compound; space group; case; method; remark; result
the gas-phase ion-pair formation e⁻ + AlCl2Br → AlClBr⁺ + Cl⁻ + e⁻; -; -; CCSD(T)//ωB97X-D3(BJ); not checked against measurements; thermochemical threshold energy at 0 K 9.09 eV
the gas-phase reaction Se(tBu)Cl → SeCl + tBu; -; -; PBE0-D3(BJ); -; "Se-C distance to the leaving ligand in the reactant 1.979 Å; total Wiberg-Mayer bond order to the leaving ligand 0.91; relaxed force constant of the bond that breaks 199 N/m; Bader charge on the leaving ligand in the reactant 0.04 e; electronic dissociation energy to unrelaxed fragments 285 kJ/mol"
the reaction SiH3OCH(CH2N(CH3)2)(CH3)* → dmap* + SiH3* on Ni/Si-terminated NiSi(010) (axes b < a < c); -; dmap: 1-dimethylamino-2-propoxide; harmonic transition-state theory on RPBE//rev-vdW-DF2; "the saddle has no imaginary mode on a rigid slab; the barrier may be too low, as DFT didn't follow the whole path; it probably has a faster way to split; the reactant is unbound in this method, so this means little"; "log10 of the forward rate constant in s⁻¹ (200 °C) 12.3; log10 of the forward rate constant in s⁻¹ (300 °C) 12.3; log10 of the forward rate constant in s⁻¹ (400 °C) 12.4"
clean Mo(110) surface; -; "reaction MoCl5 → MoCl5* (between the inhibitors) at a full inhibitor layer of 1-octanethiol (bound by OctSH → C8H17S* + ½ H2; 5.9 per nm²), less one molecule per cell,, 1.54 nm² supercell, gas pressure 10 Pa"; transition-state theory on optB88-vdW//r2SCAN+rVV10; "not checked against measurements; each molecule is taken to wait as the bound ion; from a constrained structure, not a true saddle; the inhibitors move aside, over an unknown barrier; the reference layer relaxed to a lower form; the top may be a constrained point on the way into the layer; with estimated vibrations"; log10 of the reaction probability per collision (400 °C) -3.8
mono-Cl-terminated Si(100)-(2×1) (one Cl bonded to each dimer atom); -; "etch step Cl(g) → Cl (on its neighbour Si), with the surface's Ge-Si (the named bond) parted (the first reaction of Cl• near the Ge-Si dimer bond of (*Si)2(*SiCl)GeCl; Ge in place of the reacting Si atom), 1.18 nm^2 surface supercell"; r2SCAN+rVV10; "not checked against measurements; the path was followed in a higher electronic state; without the halogen atom's spin-orbit coupling"; reaction energy (from the separated reactants to the product) -1.71 eV
surface-fluorinated beta-Ga2O3(010) with a rearranged structure and terminal and bridging F, after adsorption of 2.9 × 10¹⁴ HF molecules/cm²; -; removal of one surface atom as H2O(g), 1.37 nm^2 surface supercell; rev-vdW-DF2//r2SCAN+rVV10; "not checked against measurements; a rebuilt layer, which a real surface needn't reach; an upper bound"; removal energy (at the easiest site found, with any ligands taken from the surface) 1.43 eV
*CH3CH2CH2CH → *CH3CH2CH2C + *H on the Al/Sc-terminated Al3Sc(111) facet; -; -; optB88-vdW//rev-vdW-DF2; not checked against measurements; reaction energy (each species adsorbed separately) 0.44 eV
gas-phase dissociation TiCpF → TiF + Cp; -; -; CCSD(T)//ωB97X-D3(BJ); not checked against measurements; bond dissociation energy at 0 K 4.70 eV
isolated neutral Br–In atom pair; -; lowest electronic state identified; scalar-relativistic r2SCAN; -; "highest occupied orbital energy (0.7 Å apart) -2.33 eV; highest occupied orbital energy (0.8 Å apart) -2.57 eV; highest occupied orbital energy (0.9 Å apart) -2.90 eV; highest occupied orbital energy (1 Å apart) -3.25 eV; highest occupied orbital energy (1.1 Å apart) -3.56 eV; highest occupied orbital energy (1.2 Å apart) -3.82 eV"
the gas-phase dissociative ionization e⁻ + CoCl2(OH) → CoCl(OH) + Cl⁺ + 2 e⁻; -; -; r2SCAN-D4//ωB97X-D3(BJ); not checked against measurements; thermochemical threshold energy at 0 K 15.70 eV
cubic strontium titanium trioxide; -; Hf substitutional on Sr (HfSr); HSE; a further charge may be stable; "highest stable charge 2 e; lowest stable charge 0.00 e"
Cu2O; Pn-3m; N on O's site next to interstitial H, in its lowest form at each charge; r²SCAN; not checked against measurements; "relaxation volume (charge 0) 0.2 Å³; slope of the formation energy with tensile biaxial strain in the (001) plane (charge 0, minimum over orientations) -19 meV/%; slope of the formation energy with tensile biaxial strain in the (001) plane (charge 0, maximum over orientations) 9 meV/%; slope of the formation energy with tensile strain under uniaxial stress along [110] (charge 0, minimum over orientations) -17 meV/%; slope of the formation energy with tensile strain under uniaxial stress along [110] (charge 0, maximum over orientations) 10 meV/%"
gas-phase dissociative ionization e⁻ + Te(tBu)2 → Te(tBu) + tBu⁺ + 2 e⁻; -; -; r2SCAN-D4//ωB97X-D3(BJ); not checked against measurements; thermochemical threshold energy at 0 K 8.43 eV
BH2 coadsorbed with acac on Rh(111) (acac preadsorbed at 1.3 nm⁻²); -; 1.57 nm² cell, acac: acetylacetonate; rev-vdW-DF2; "this method missed its lab check on clean surfaces; a bond is so stretched that an adsorbate may be little more than its pieces"; formation energy (against BH3(g) and H2(g)) -2.30 eV
bare Co(0001) surface; -; ordered monolayer of the amine C12H27N (R-NH2 → RNH2*, R = dodecyl), molecular coverage 4.76 nm⁻², 1 per periodic cell; optB88-vdW on rev-vdW-DF2 geometries; "not checked against measurements; noisy by about 0.05 eV"; work function of the uncoated surface 5.24 eV
monoclinic zirconium(IV) oxide; -; N substitutional on O (NO), Wyckoff position 4e, coordinated by 3 Zr and 1 O at an average distance of 2.21 Å; r2SCAN with HSE06 band edges; "an unsure finite-size correction; a charge may not be stable; the host's gap may be too narrow; this method missed its lab check"; "transition level above valence band (+4/+3) 1.32 eV; transition level below conduction band (+4/+3) 3.89 eV"
3-layer MoSe2 with AbA BaB AbA stacking; -; stacking sequence read from the bottom up, capital letters denote anions; r2SCAN+rVV10; not checked against measurements; "share of the conduction band minimum on layer 2 from the bottom 50 %; share of the conduction band minimum on layer 3 from the bottom 25 %"
monoclinic HfO2; P21/c; interstitial Mo, in its lowest form at each charge; HSE; not checked against measurements; "relaxation volume (charge +1, Fermi level at the valence band top) 15.0 Å³; relaxation volume (charge +1, Fermi level at the conduction band bottom) 15.0 Å³"
aqueous conversion of [In(C6H4NO2)(H2O)4]²⁺ (octahedral, singlet, ligand bound by 1 carboxyl O and 1 ring N) to [In(C6H4NO2)(H2O)5]²⁺ (capped trigonal prismatic, singlet, ligand bound by 1 carboxyl O and 1 ring N); -; "balanced by liquid water; ligand, in any protonation state: picolinate"; r2SCAN-D4/SMD//B3LYP-D4 with no outer waters; not checked against measurements; standard Gibbs energy change at 25 °C 6.7 kJ/mol
a-Al2O3 with a surface OH coverage of 7.2 per nm²; -; "reaction Si(nBu)(OH)3 → C4H11O3Si* + H* (by O-H scission; Si(nBu)(OH)3 = butyltrihydroxysilane), simulation cell cross-section 1.11 nm²"; optB88-vdW//r2SCAN+rVV10; "not checked against measurements; one patch of a glass that a learned potential made; the slab has a lower form"; reaction energy (from the separated reactants to the adsorbed products) -1.65 eV
bare Ru(0001) versus methylated amorphous SiO2 (a model of SiOCH), with 2.8 Si-CH3 and 1.4 OH per nm²; -; "initial uptake of RuO4 after the inhibitor butylamine (100 Pa; a full layer wherever it stays), precursor gas at 10 Pa"; transition-state theory on rev-vdW-DF2//r2SCAN+rVV10 (no better than guessing on published processes); "this method missed its lab check on sticking probabilities; first steps on ideal surfaces, not a film's selectivity; one patch of a glass that a learned potential made; the slab may have a lower form; this approach missed its lab check on selectivity; uptake on Ru(0001) may be too high; uptake on SiOCH may be too low"; "log10 of the uptake rate on Ru(0001) over that on SiOCH (150 °C) 13.8; log10 of the uptake rate on Ru(0001) over that on SiOCH (250 °C) 11.9; log10 of the uptake rate on Ru(0001) over that on SiOCH (350 °C) 10.6"
Na atom inserted into amorphous TiSi2O6; -; q = +1 e, averaged over the simulation cells; r²SCAN; a learned potential made the glass; "Bader charge of Na (at the transition state of migration) 0.91 e; net spin moment (at the transition state of migration) 0 μB; distance from Na to its nearest atom (at the transition state of migration) 2.13 Å; strain energy of the glass (at the transition state of migration) 0.54 eV"
Lu-doped wurtzite AlN with Lu on 33.3% of cation sites; -; no applied stress, one SQS realization with cell contents Al32Lu16N48; GGA-PBEsol; -; "static permittivity perpendicular to c (at fixed strain) 9.82; static permittivity along c (at fixed strain) 12.89"
amorphous In-Zn oxide (In:Zn = 1:3); -; Zn atom (bonded to 4 O at 1.92 to 2.07 Å), defect-free, quenched sample 2; LAK on r2SCAN geometries; "such values missed their lab check; a learned potential made the glass"; quadrupole coupling C_Q of ⁶⁷Zn -18.8 MHz